DFT results

a regular Si-N bond near the interface of nitrided SiO2 on 4H-SiC(11-20), 0.8 Å into the 4H-SiC from interface 1, total charge 0, reaction: among the atoms of Si-N + H2O, a step that breaks Si-O and O-H and forms Si-O, Si-O and N-H; r2SCAN+rVV10 (remark: one path at one site in one model; a more direct path may be much lower; not checked against measurements); forward activation energy: 1.87 eV; Ea,rev: 1.28 eV
tetragonal (P42/nmc) ZrO2 with Ce on 3.12% of the cation sites, stress-free, one quasi-random Zr31CeO64 cell; r²SCAN (remark: the same calculation in r2SCAN+rVV10 missed its lab check); total energy relative to the ferroelectric orthorhombic phase (Pca21): 25.3 meV per formula unit
Hf0.5Zr0.5O2:Ce (Pca2₁, Ce on 6.25% of cation sites), stress-free, one quasi-random Hf15Zr15Ce2O64 cell, single domain, axis 1 the long one and 3 along the polarization as counted from fluorite; r2SCAN+rVV10 (remark: not checked against measurements); elastic stiffness coefficient c11 (Voigt notation): 379 GPa; elastic stiffness coefficient c22 (Voigt notation): 394 GPa; elastic stiffness coefficient c33 (Voigt notation): 381 GPa; elastic stiffness coefficient c23 (Voigt notation): 132 GPa; elastic stiffness coefficient c13 (Voigt notation): 116 GPa; elastic stiffness coefficient c12 (Voigt notation): 152 GPa
gaseous Si(CF3)Cl, name: chloro(trifluoromethyl)silicon; ωB97M-V//ωB97X-D3(BJ); spin multiplicity of the ground state: 1
elementary step CH3CNCH3* + O* → CH3NCCH2* + OH* on Ru(10-11); harmonic transition-state theory on rev-vdW-DF2 (remark: this method missed its lab check on barriers); log10 of the forward rate constant in site⁻¹ s⁻¹ at 200 °C and unit coverages: 1.4; log10 of the forward rate constant in site⁻¹ s⁻¹ at 300 °C and unit coverages: 3.4; log10 of the forward rate constant in site⁻¹ s⁻¹ at 400 °C and unit coverages: 4.7; base-10 logarithm of the per-site reverse rate constant in s⁻¹ at 300 °C and unit coverages: 5.9
cubic copper (Cu) (Fm-3m), interstitial O paired with Zn substituting for Cu, 108-site supercell, 4.03 Å apart, sharing 1 host neighbour, O beside 6 Cu; r²SCAN (remark: not checked against measurements); E_bind (> 0 attractive, < 0 repulsive): 0.008 eV
gas-phase CO⁺ formation via e⁻ + Fe(CO)2 → Fe(CO) + CO⁺ + 2e⁻; PBE0-D3(BJ)//ωB97X-D3(BJ) (remark: not checked against measurements; a ground state's spin is unsure); thermodynamic threshold energy at 0 K: 15.42 eV
zb-GaN:Dy with Dy on 8.33% of cation sites, stress-free, one quasi-random Ga44Dy4N48 cell; LDA (remark: not checked against measurements); relative energy with respect to the wurtzite phase: 20.7 meV per formula unit